Simulation summary

According to r2SCAN, Ti diffusion along the [1-210] symmetric tilt boundary with a (10-12) boundary plane in hcp Ru (remark: this method missed its lab check) has a Q along [1-210] (formation + migration) of 3.66 eV and a Q along [10-1-1] (formation + migration) of 4.13 eV.

According to PBEsol, diffusion of Li along the fcc Rh Σ5 (210)[001] symmetric tilt GB (remark: the same calculation in r2SCAN missed its lab check) has a Q along [001] (formation + migration) of 1.53 eV, a Q along [1-20] (formation + migration) of 2.01 eV, a change in diffusion activation energy from bulk to boundary (direction of lowest activation energy) of -2.25 eV and a Q_gb,min − Q_bulk + E_seg of -2.59 eV.